First-principles data

With PBE+U, we obtain for Tl$_2$Mn$_3$BiO$_8$ (R$\bar{3}$m, no. 166) a cell length a of 6.520 Å and a unit-cell parameter c of 16.43 Å.
Calculations on CoSe (P63/mmc) (at 2 GPa) with PBEsol yield a cell length a of 3.536 Å, a unit-cell parameter c of 5.084 Å, a calculated density of 8.320 g/cm3, a mean nearest-neighbor separation of 2.405 Å, a shortest center-to-vertex distance in the Se coordination polyhedron of 2.405 Å and a maximum distance from Se to its first-shell neighbors of 2.405 Å. Experiment gives CoSe (P63/mmc) at ambient pressure a density of 7.65 g/cm³ (288 to 298 K). Experiment gives CoSe (freboldite, P63/mmc) at ambient pressure a = 3.632, c = 5.301 Å.
Calculations on VNbO$_4$ (Cmmm, no. 65) (uniaxially strained by -4.5% along [100]) with PBEsol yield a cell length a of 6.272 Å, a cell length b of 6.600 Å, a unit-cell parameter c of 3.052 Å, a calculated density of 5.463 g/cm3, a mean nearest-neighbor separation of 1.953 Å and a shortest center-to-vertex distance in the O coordination polyhedron of 1.939 Å.
With PBE+U, we obtain for CsCoNO4 (Pna21) a cell length a of 9.372 Å, a cell length b of 8.638 Å and a unit-cell parameter c of 5.117 Å.
Calculations on Zn$_3$InGaO$_6$ (R3m, no. 160) (uniaxially strained by -1.5% along [0001]) with PBE yield a cell length a of 3.355 Å, a unit-cell parameter c of 41.42 Å, a calculated density of 5.881 g/cm3, a mean nearest-neighbor separation of 1.993 Å, a shortest center-to-vertex distance in the O coordination polyhedron of 1.937 Å and a maximum distance from O to its first-shell neighbors of 2.218 Å.
With PBE, we obtain for TaP (P-6m2) (+1.2% biaxial strain in the (0001) plane) a cell length a of 3.361 Å, a unit-cell parameter c of 3.307 Å, a calculated density of 10.88 g/cm3, a mean nearest-neighbor separation of 2.549 Å, a shortest center-to-vertex distance in the P coordination polyhedron of 2.549 Å and a maximum distance from P to its first-shell neighbors of 2.549 Å. In experiments on unstrained TaP (I41md), the density is 11.1 g/cm³.
With PBEsol, we obtain for TaVS5 (I4mm) (at 3 GPa) a cell length a of 6.243 Å, a unit-cell parameter c of 10.55 Å, a calculated density of 3.167 g/cm3, a mean nearest-neighbor separation of 2.179 Å, a shortest center-to-vertex distance in the Ta coordination polyhedron of 2.212 Å and a maximum distance from Ta to its first-shell neighbors of 2.313 Å.
Calculations on Sn (elemental tin) (Ia$\bar{3}$, no. 206) (under an applied pressure of 2.5 GPa) with PBE yield a cell length a of 7.942 Å, a calculated density of 6.297 g/cm3, a mean nearest-neighbor separation of 2.847 Å and a ⟨d⟩ from the Sn site to its 4 NNs of 2.851 Å. As measured, Sn (white (β), I41/amd) at ambient pressure has a density of 7.28 g/cm³ (298 K).
With PBEsol, we obtain for Si$_3$N$_4$ (trisilicon tetranitride) (P6$_3$/m, no. 176) (under an applied pressure of 20 GPa) a cell length a of 7.438 Å, a unit-cell parameter c of 2.848 Å, a calculated density of 3.414 g/cm3 and a mean nearest-neighbor separation of 1.697 Å. Measurements on Si3N4 (β, P63/m) at ambient pressure find a = 7.61, c = 2.91 Å and a density of 3.1 g/cm³ (ceramic, hot-pressed).
Calculations on Cu$_2$Mn$_5$Si$_4$O$_{14}$ (P$\bar{1}$, no. 2) with PBE+U yield a cell length a of 5.685 Å, a cell length b of 7.510 Å and a unit-cell parameter c of 8.160 Å.
Calculations on Ag$_2$Zr$_2$CrF$_{14}$ (C2, no. 5) with PBE+U yield a cell length a of 9.093 Å, a cell length b of 6.912 Å, a unit-cell parameter c of 9.407 Å and a cell angle beta (conventional cell) of 92.20 deg.
Calculations on SnGeO4 (Pmn21) (-3% biaxial strain in the (010) plane) with PBE yield a cell length a of 3.001 Å, a cell length b of 9.672 Å, a unit-cell parameter c of 4.495 Å, a calculated density of 6.499 g/cm3, a mean nearest-neighbor separation of 1.957 Å and a shortest center-to-vertex distance in the O coordination polyhedron of 1.920 Å.
Calculations on Ni2In-type dicobalt germanide (under an applied pressure of 6 GPa) with PBE yield a cell length a of 3.967 Å, a unit-cell parameter c of 4.951 Å, a calculated density of 9.377 g/cm3, a mean nearest-neighbor separation of 2.352 Å, a shortest center-to-vertex distance in the Co coordination polyhedron of 2.290 Å and a maximum distance from Co to its first-shell neighbors of 2.603 Å. Measurements on Co2Ge (NiAs type, P63/mmc) at ambient pressure find a = 3.917, c = 5.045 Å. Measurements on Co2Ge (hexagonal, P63/mmc) at ambient pressure find a density of 8.91 g/cm³ (theoretical).
With PBE, we obtain for Y2BiAlO6 (Fm-3m) (at 20 GPa) a cell length a of 7.850 Å, a calculated density of 6.999 g/cm3, a mean nearest-neighbor separation of 2.020 Å and a ⟨d⟩ from the Bi site to its 6 NNs of 2.139 Å.
With PBEsol, we obtain for Cs$_3$AlO$_3$ (P2$_1$/c, no. 14) a cell length a of 7.798 Å, a cell length b of 12.83 Å, a unit-cell parameter c of 7.085 Å, a calculated density of 4.855 g/cm3, a mean nearest-neighbor separation of 2.243 Å and a cell angle beta (conventional cell) of 113.9 deg.
Calculations on Sb$_2$VMoO$_8$ (Pc, no. 7) with PBE+U yield a cell length a of 4.827 Å, a cell length b of 5.567 Å, a unit-cell parameter c of 12.27 Å and a cell angle beta (conventional cell) of 109.0 deg.